Calculated properties

With GAM, we obtain for Lu2SnCl2 (P-3m1) a computed band gap of 0.00 eV.
With r2SCAN+rVV10, we obtain for a selenium-for-chlorine substitution in a sheet of CoO8Cl2 (substituted fraction x = 1/6) a total spin moment m_s of the cell of 10 Bohr magnetons and a maximum local spin moment of 2.756 Bohr magnetons.
Calculations on a neutral H interstitial in V6CrGe (Pm-3) (32-atom cell) with DFT (PBEsol) yield a D(E) averaged from about 0.4 eV below to about 0.4 eV above E_F of 0.882 states/eV per atom.
Calculations on a neutral scandium-site vacancy in Cr4TaSc (F-43m) (calculated in a cell of 24 atoms) with TPSS yield a D(E) averaged from about 0.4 eV below to about 0.4 eV above E_F of 1.027 states/eV per atom.
Calculations on V3RhPt4 (Amm2) with r2SCAN meta-GGA yield a D(E) averaged from about 0.4 eV below to about 0.4 eV above E_F of 0.956 states/eV per atom and a ΔE_mix vs. Amm2 V3Rh5 and Amm2 V3Pt5 of -38.26 meV per atom.
With LAK, we obtain for TiCu4Al (Cmmm) (remark: doubtful: it includes the strain energy of another functional's geometry) a formation enthalpy of -0.17 eV atom⁻¹.
Calculations on SnSc6GeS4 (C2/m) with WC (remark: doubtful: it includes the strain energy of another functional's geometry) yield a formation enthalpy of -1.62 eV atom⁻¹.
With r2SCAN+rVV10, we obtain for a selenium-for-bromine substitution in a sheet of Mn2CdBr6 (substituted fraction x = 1/24) a substitution energy of 1.99 eV.
With r2SCAN meta-GGA, we obtain for Cu4ScInAl2Se8 (Amm2) a theoretical density of 4.975 g/cm³, an average nearest-neighbor distance of 2.432 angstrom, a lattice parameter a of 8.098 angstrom, a b lattice parameter of 8.097 angstrom, a c-axis lattice parameter of 11.19 angstrom and an average nearest-neighbor distance around Sc (CN = 4) of 2.589 angstrom.
With PBEsol+DMFT, we obtain for NiNaO2 (P21/c) a computed band gap of 0.00 eV.
With BEEF-vdW, we obtain for the (11-20) MoBaF6 surface (R-3m) (7.5 Å thick film) a net magnetization of 0.25 Bohr magnetons per atom.
With r2SCAN+rVV10, we obtain for a free-standing 2D crystal of MgCaP2Se6 (R3) (4 layers thick) an energy of cleavage of 0.25 J m⁻².
Calculations on V3SiGe5 (C2) with PET-MAD-S 1.6 (machine-learned potential) yield a B_0 of 145 GPa.
Calculations on a silicon-for-indium substitution (site 3 of 3) in Al4GaIn3As8 (Cm) (substituted fraction x = 1/6) with r2SCAN meta-GGA (remark: doubtful: the moment doesn't fit the electron count, so bands are partly filled on this k-mesh) yield a total spin moment m_s of the cell of 0.552 Bohr magnetons and a maximum local spin moment of 0.098 Bohr magnetons.
With DFT (PBEsol), we obtain for Bi3Ba4Li4Sb (I4mm) a volume of 31.0 Å³/atom.
Calculations on a neutral gallium-site vacancy (next to 6 Hf and 8 Pd) in Ga2Pd3Hf (P-3m1) (36-atom simulation cell, with respect to the elemental phases) with r2SCAN+SOC yield a formation energy of 1.97 eV.
Calculations on a thin (100)-oriented layer of Bi3La (approximately 9 Å in thickness, {110}-oriented with respect to the parent tetragonal axes) with v2-sregTM yield a computed band gap of 0.00 eV.
Calculations on a neutral titanium-site vacancy (site 3 of 3) in Ti3WHfC5 (R3m) (calculated in a cell of 40 atoms) with DFT (PBEsol) yield a D(E) averaged from about 0.4 eV below to about 0.4 eV above E_F of 0.329 states/eV per atom.
Calculations on Pd2NiCo2Si10 (Immm) with WC (remark: doubtful: it includes the strain energy of another functional's geometry) yield a ΔE_mix vs. Immm Co2Ni3Si10 and Immm Co2Pd3Si10 of 6.095 meV per atom.
Calculations on the (001) GaPd5Pt6 surface (Immm) (5.8 Å thick film) with DFT (PBEsol) yield a D(E) averaged from about 0.2 eV below to about 0.2 eV above E_F of 1.357 states/eV per atom.
Calculations on Al3NiRhIrZr3 (P3) with DFT (PBEsol) yield a D(E) averaged from about 0.4 eV below to about 0.4 eV above E_F of 0.525 states/eV per atom.
With r2SCAN meta-GGA, we obtain for the (100) Cd5OS4 surface (I-4m2) (8.1 Å thick film) (remark: doubtful: the cells may differ in a second way, such as a distortion that only some of them made, so their differences needn't come from the stated change) a VBM depth below vacuum of 6.04 eV.
Calculations on Ni4Mg2C (I41/amd) with MACE-MPA-0 (machine-learned potential) yield a B_0 of 127 GPa.
Calculations on a (110) film of Cs2TlMnCl6 (about 8 Å thick (on the ordered crystal's own axes), with F for the outermost Cl) with HSE06 hybrid DFT yield a computed band gap of 2.33 eV.
With HSE06 hybrid DFT, we obtain for the (001) FeHfGe surface (P4/nmm) (6.2 Å thick film) (remark: doubtful: it includes the strain energy of another functional's geometry) a surface formation energy of 1.10 J m⁻².
With r2SCAN meta-GGA, we obtain for a neutral manganese-site vacancy (next to 2 Al, 6 Ga and 4 Mn) in AlGa2Mn3 (Cmmm) (calculated in a cell of 36 atoms) a D(E) averaged from about 0.4 eV below to about 0.4 eV above E_F of 0.481 states/eV per atom, a spin polarisation of the electronic states near the Fermi level of -24.51 %, a total spin moment m_s of the cell of 48.6 Bohr magnetons and a maximum local spin moment of 3.472 Bohr magnetons.
With r2SCAN meta-GGA, we obtain for the (110) surface of Y3ZnGa2 (P4/mmm) (9.9 Å film) a work function φ of 3.59 eV.
Calculations on a neutral lithium-site vacancy (next to 5 Li, 4 N and 1 V) in α-VLi7N4 (calculated in a cell of 48 atoms) with r2SCAN+D3(BJ)-ATM (remark: doubtful: the moment doesn't fit the electron count, so bands are partly filled on this k-mesh) yield a total spin moment m_s of the cell of 0.852 Bohr magnetons and a maximum local spin moment of 0.207 Bohr magnetons.
With HSE06 hybrid DFT, we obtain for a neutral scandium-site vacancy (site 3 of 3) in In3Sc5N8 (Amm2) (calculated in a cell of 32 atoms) a computed energy gap between occupied and unoccupied states of 0.000 eV.
With DFT (PBEsol), we obtain for InHgYMg (Imm2) a volume of 22.9 Å³/atom.
Calculations on CeC3O6H3 (R3m) with r2SCAN meta-GGA yield a D(E) averaged from about 0.4 eV below to about 0.4 eV above E_F of 0.221 states/eV per atom, a spin polarisation of the electronic states near the Fermi level of 100 % and a maximum local spin moment of 0.965 Bohr magnetons.
With HSE06 hybrid DFT, we obtain for the (001) surface of Ti5Mo (P-1) (19.8 Å film) (remark: doubtful: it includes the strain energy of another functional's geometry) a surface formation energy of 2.06 J m⁻².